| crystal | symmetry | system | theory | remark | surface energy [J/m2] |
|---|---|---|---|---|---|
| Pt2Te | P63/mmc | (0001) surface, 8.7 Å film | HISS | doubtful: it includes the strain energy of another functional's geometry | 2.0 |
| TiCuGe(001) slab | I4/mmm | 13.0 Å film | DFT (r2SCAN) | - | 1.6 |
| BaSrCdPBi(100) slab | Cmc2$_{1}$ | 9.2 Å film | DFT-PBEsol | - | 0.7 |
| HgBi2 | P-3m1 | (10-10) surface, 3.9 Å film | PET-MAD-S 1.6 (machine-learned potential) | - | 0.3 |
| Sc4HfAl2 | R-3m | (10-11) surface, 4.1 Å film | r2SCAN+SOC | doubtful: it includes the strain energy of another functional's geometry | 1.6 |
| L12 Al$_{3}$Ti(111) slab | - | 11.4 Å film | DFT (r2SCAN) | - | 1.1 |
| MnTiSb(001) slab | P4/nmm | 12.1 Å film | DFT (r2SCAN) | - | 0.6 |
| ZnPdYb(001) slab | Pnma | 15.6 Å film | N12 | doubtful: it includes the strain energy of another functional's geometry | 1.2 |